At the r2SCAN level, Hf₂MoPd (space group P4/mmm, tetragonal) shows a Drude plasma frequency of 4.70 eV, a square root of the mean-square Fermi velocity of 5.00 ×10⁵ m/s, a ρλ of 12.1 ×10⁻¹⁶ Ω m², a minimum plasma frequency of 4.07 eV, a largest principal value of ωp of 4.99 eV and a product of bulk resistivity and mean free path (ρ0λ) along the optimal axis of 10.5 ×10⁻¹⁶ Ω m².
According to r2SCAN, ScCoIn₂ (space group Cmcm, orthorhombic) has a Drude plasma frequency of 2.54 eV, a square root of the mean-square Fermi velocity of 3.67 ×10⁵ m/s, a ρλ of 30.9 ×10⁻¹⁶ Ω m², a minimum plasma frequency of 0.95 eV, a largest principal value of ωp of 3.15 eV and a product of bulk resistivity and mean free path (ρ0λ) along the optimal axis of 20.6 ×10⁻¹⁶ Ω m².
According to r2SCAN, Cu6AuSi (space group P-6m2) has a Drude plasma frequency of 5.92 eV, a square root of the mean-square Fermi velocity of 7.56 ×10⁵ m/s, a ρλ of 11.6 ×10⁻¹⁶ Ω m², a minimum plasma frequency of 5.28 eV, a largest principal value of ωp of 7.02 eV and a product of bulk resistivity and mean free path (ρ0λ) along the optimal axis of 8.15 ×10⁻¹⁶ Ω m².
At the r2SCAN level, Ca₂YZrAs₄ (space group P2/m, monoclinic) shows a Drude plasma frequency of 2.90 eV, a square root of the mean-square Fermi velocity of 4.93 ×10⁵ m/s, a ρλ of 30.9 ×10⁻¹⁶ Ω m², a minimum plasma frequency of 2.33 eV, a largest principal value of ωp of 3.17 eV and a product of bulk resistivity and mean free path (ρ0λ) along the optimal axis of 26.1 ×10⁻¹⁶ Ω m².
According to r2SCAN, MgZrZnIn (space group Pmmm) has a Drude plasma frequency of 4.34 eV, a square root of the mean-square Fermi velocity of 6.32 ×10⁵ m/s, a ρλ of 17.8 ×10⁻¹⁶ Ω m², a minimum plasma frequency of 4.25 eV, a largest principal value of ωp of 4.41 eV and a product of bulk resistivity and mean free path (ρ0λ) along the optimal axis of 16.6 ×10⁻¹⁶ Ω m².
At the r2SCAN level, Sc₅Rh₄Al (space group P4/mmm, tetragonal) shows a Drude plasma frequency of 3.71 eV, a square root of the mean-square Fermi velocity of 5.16 ×10⁵ m/s, a ρλ of 19.7 ×10⁻¹⁶ Ω m², a minimum plasma frequency of 3.41 eV, a largest principal value of ωp of 3.85 eV and a product of bulk resistivity and mean free path (ρ0λ) along the optimal axis of 17.2 ×10⁻¹⁶ Ω m².
At the r2SCAN level, La₄MgPd (space group F4̄3m, cubic) shows a Drude plasma frequency of 1.28 eV, a square root of the mean-square Fermi velocity of 1.41 ×10⁵ m/s and a ρλ of 45.9 ×10⁻¹⁶ Ω m².
At the r2SCAN level, LiRh (space group P-6m2) shows a Drude plasma frequency of 6.55 eV, a square root of the mean-square Fermi velocity of 6.21 ×10⁵ m/s, a ρλ of 9.02 ×10⁻¹⁶ Ω m², a minimum plasma frequency of 0.51 eV, a largest principal value of ωp of 8.01 eV and a product of bulk resistivity and mean free path (ρ0λ) along the optimal axis of 6.02 ×10⁻¹⁶ Ω m².
At the r2SCAN level, La₂Al₁₇ (space group R3̄m, rhombohedral) shows a Drude plasma frequency of 5.10 eV, a square root of the mean-square Fermi velocity of 6.21 ×10⁵ m/s, a ρλ of 12.6 ×10⁻¹⁶ Ω m², a minimum plasma frequency of 5.02 eV, a largest principal value of ωp of 5.27 eV and a product of bulk resistivity and mean free path (ρ0λ) along the optimal axis of 11.5 ×10⁻¹⁶ Ω m².
At the r2SCAN level, ScMgPdAl (space group F4̄3m, cubic) shows a Drude plasma frequency of 1.95 eV, a square root of the mean-square Fermi velocity of 3.25 ×10⁵ m/s and a ρλ of 43.9 ×10⁻¹⁶ Ω m².
At the r2SCAN level, V₆MoIr (space group Amm2, orthorhombic) shows a Drude plasma frequency of 5.07 eV, a square root of the mean-square Fermi velocity of 4.21 ×10⁵ m/s, a ρλ of 9.16 ×10⁻¹⁶ Ω m², a minimum plasma frequency of 4.57 eV, a largest principal value of ωp of 5.82 eV and a product of bulk resistivity and mean free path (ρ0λ) along the optimal axis of 7.21 ×10⁻¹⁶ Ω m².
At the r2SCAN level, VMn₂Ir (space group Fm3̄m, cubic) shows a Drude plasma frequency of 3.00 eV, a square root of the mean-square Fermi velocity of 2.87 ×10⁵ m/s, a ρλ of 17.7 ×10⁻¹⁶ Ω m² and a transport spin polarisation of 10 %.
According to r2SCAN, BaMgIn (space group Pnma, orthorhombic) has a Drude plasma frequency of 2.60 eV, a square root of the mean-square Fermi velocity of 2.96 ×10⁵ m/s, a ρλ of 23.7 ×10⁻¹⁶ Ω m², a minimum plasma frequency of 2.40 eV, a largest principal value of ωp of 2.92 eV and a product of bulk resistivity and mean free path (ρ0λ) along the optimal axis of 18.6 ×10⁻¹⁶ Ω m².
According to r2SCAN, Sc₇Sb (space group Fm3̄m, cubic) has a Drude plasma frequency of 2.37 eV, a square root of the mean-square Fermi velocity of 2.26 ×10⁵ m/s, a ρλ of 22.0 ×10⁻¹⁶ Ω m² and a transport spin polarisation of 32 %.
At the r2SCAN level, YAuGa (space group Pnma, orthorhombic) shows a Drude plasma frequency of 4.00 eV, a square root of the mean-square Fermi velocity of 5.70 ×10⁵ m/s, a ρλ of 18.6 ×10⁻¹⁶ Ω m², a minimum plasma frequency of 3.71 eV, a largest principal value of ωp of 4.51 eV and a product of bulk resistivity and mean free path (ρ0λ) along the optimal axis of 15.0 ×10⁻¹⁶ Ω m².
According to r2SCAN, Y₂HfGe₂ (space group P4/mbm, tetragonal) has a Drude plasma frequency of 2.24 eV, a square root of the mean-square Fermi velocity of 2.73 ×10⁵ m/s, a ρλ of 29.2 ×10⁻¹⁶ Ω m², a minimum plasma frequency of 1.58 eV, a largest principal value of ωp of 2.51 eV and a product of bulk resistivity and mean free path (ρ0λ) along the optimal axis of 24.9 ×10⁻¹⁶ Ω m².
According to r2SCAN, Mo₂N (dimolybdenum nitride) (space group P6₃/mmc, hexagonal) has a Drude plasma frequency of 5.09 eV, a square root of the mean-square Fermi velocity of 3.81 ×10⁵ m/s, a ρλ of 7.89 ×10⁻¹⁶ Ω m², a minimum plasma frequency of 4.95 eV, a largest principal value of ωp of 5.16 eV and a product of bulk resistivity and mean free path (ρ0λ) along the optimal axis of 7.84 ×10⁻¹⁶ Ω m².
At the r2SCAN level, Bi₆ZrO₁₂ (space group R3̄, rhombohedral) shows a Drude plasma frequency of 1.05 eV, a square root of the mean-square Fermi velocity of 1.41 ×10⁵ m/s, a ρλ of 67.2 ×10⁻¹⁶ Ω m², a minimum plasma frequency of 0.56 eV, a largest principal value of ωp of 1.23 eV and a product of bulk resistivity and mean free path (ρ0λ) along the optimal axis of 50.5 ×10⁻¹⁶ Ω m².
At the r2SCAN level, BaNbRuAs₂ (space group I4̄m2, tetragonal) shows a Drude plasma frequency of 2.64 eV, a square root of the mean-square Fermi velocity of 3.43 ×10⁵ m/s, a ρλ of 25.9 ×10⁻¹⁶ Ω m², a minimum plasma frequency of 1.03 eV, a largest principal value of ωp of 3.15 eV and a product of bulk resistivity and mean free path (ρ0λ) along the optimal axis of 18.8 ×10⁻¹⁶ Ω m².
According to r2SCAN, Ti₂MoP₂ (space group P4/mbm, tetragonal) has a Drude plasma frequency of 4.43 eV, a square root of the mean-square Fermi velocity of 4.60 ×10⁵ m/s, a ρλ of 11.9 ×10⁻¹⁶ Ω m², a minimum plasma frequency of 4.30 eV, a largest principal value of ωp of 4.68 eV and a product of bulk resistivity and mean free path (ρ0λ) along the optimal axis of 9.91 ×10⁻¹⁶ Ω m².
According to r2SCAN, La₂Pt₄CuSi₃ (space group P4̄m2, tetragonal) has a Drude plasma frequency of 4.27 eV, a square root of the mean-square Fermi velocity of 5.85 ×10⁵ m/s, a ρλ of 16.3 ×10⁻¹⁶ Ω m², a minimum plasma frequency of 2.52 eV, a largest principal value of ωp of 4.91 eV and a product of bulk resistivity and mean free path (ρ0λ) along the optimal axis of 12.1 ×10⁻¹⁶ Ω m².
At the r2SCAN level, SrCo₂Ga₉ (space group P6/mmm, hexagonal) shows a Drude plasma frequency of 3.41 eV, a square root of the mean-square Fermi velocity of 7.56 ×10⁵ m/s, a ρλ of 32.8 ×10⁻¹⁶ Ω m², a minimum plasma frequency of 3.14 eV, a largest principal value of ωp of 3.89 eV and a product of bulk resistivity and mean free path (ρ0λ) along the optimal axis of 25.9 ×10⁻¹⁶ Ω m².
At the r2SCAN+rVV10 level, Cs₂CuAmBr₆ (space group Fm3̄m, cubic) shows a Drude plasma frequency of 1.05 eV, a square root of the mean-square Fermi velocity of 1.80 ×10⁵ m/s, a ρλ of 86.9 ×10⁻¹⁶ Ω m² and a transport spin polarisation of 100 %.
At the r2SCAN level, Mg2Co12P7 (space group P-6) shows a Drude plasma frequency of 1.49 eV, a square root of the mean-square Fermi velocity of 1.52 ×10⁵ m/s, a ρλ of 36.8 ×10⁻¹⁶ Ω m², a minimum plasma frequency of 1.28 eV, a largest principal value of ωp of 1.83 eV and a product of bulk resistivity and mean free path (ρ0λ) along the optimal axis of 22.5 ×10⁻¹⁶ Ω m².
According to r2SCAN, Rh₂GeBi (space group Pmc2₁, orthorhombic) has a Drude plasma frequency of 3.37 eV, a square root of the mean-square Fermi velocity of 6.82 ×10⁵ m/s, a ρλ of 30.5 ×10⁻¹⁶ Ω m², a minimum plasma frequency of 2.44 eV, a largest principal value of ωp of 4.71 eV and a product of bulk resistivity and mean free path (ρ0λ) along the optimal axis of 15.6 ×10⁻¹⁶ Ω m².
At the r2SCAN level, SrIrAs (space group P2₁3, cubic) shows a Drude plasma frequency of 2.57 eV, a square root of the mean-square Fermi velocity of 5.31 ×10⁵ m/s and a ρλ of 39.7 ×10⁻¹⁶ Ω m².
According to r2SCAN, Zr₃Cu₄Ga₄ (space group Immm, orthorhombic) has a Drude plasma frequency of 3.26 eV, a square root of the mean-square Fermi velocity of 4.59 ×10⁵ m/s, a ρλ of 22.4 ×10⁻¹⁶ Ω m², a minimum plasma frequency of 2.99 eV, a largest principal value of ωp of 3.64 eV and a product of bulk resistivity and mean free path (ρ0λ) along the optimal axis of 19.5 ×10⁻¹⁶ Ω m².
According to r2SCAN, ZrRu₃Ga₂ (space group P4/mmm, tetragonal) has a Drude plasma frequency of 5.46 eV, a square root of the mean-square Fermi velocity of 5.52 ×10⁵ m/s, a ρλ of 10.2 ×10⁻¹⁶ Ω m², a minimum plasma frequency of 5.10 eV, a largest principal value of ωp of 5.63 eV and a product of bulk resistivity and mean free path (ρ0λ) along the optimal axis of 10.2 ×10⁻¹⁶ Ω m².
At the r2SCAN+rVV10 level, RbAg₂Br₆ (space group C2/m, monoclinic) shows a Drude plasma frequency of 1.91 eV, a square root of the mean-square Fermi velocity of 4.00 ×10⁵ m/s, a ρλ of 54.9 ×10⁻¹⁶ Ω m², a minimum plasma frequency of 0.05 eV, a largest principal value of ωp of 3.28 eV and a product of bulk resistivity and mean free path (ρ0λ) along the optimal axis of 18.6 ×10⁻¹⁶ Ω m².
According to r2SCAN, HfTaSn (space group I4/mmm, tetragonal) has a Drude plasma frequency of 3.74 eV, a square root of the mean-square Fermi velocity of 5.19 ×10⁵ m/s, a ρλ of 18.9 ×10⁻¹⁶ Ω m², a minimum plasma frequency of 3.64 eV, a largest principal value of ωp of 3.79 eV and a product of bulk resistivity and mean free path (ρ0λ) along the optimal axis of 18.6 ×10⁻¹⁶ Ω m².
According to r2SCAN+rVV10, La₈P₃OSe₄ (space group R3̄m, rhombohedral) has a Drude plasma frequency of 3.03 eV, a square root of the mean-square Fermi velocity of 4.77 ×10⁵ m/s, a ρλ of 27.6 ×10⁻¹⁶ Ω m², a minimum plasma frequency of 2.65 eV, a largest principal value of ωp of 3.20 eV and a product of bulk resistivity and mean free path (ρ0λ) along the optimal axis of 25.3 ×10⁻¹⁶ Ω m².
According to r2SCAN, ScPt2 (space group I41/amd) has a Drude plasma frequency of 3.84 eV, a square root of the mean-square Fermi velocity of 5.07 ×10⁵ m/s, a ρλ of 18.1 ×10⁻¹⁶ Ω m², a minimum plasma frequency of 2.54 eV, a largest principal value of ωp of 4.34 eV and a product of bulk resistivity and mean free path (ρ0λ) along the optimal axis of 14.3 ×10⁻¹⁶ Ω m².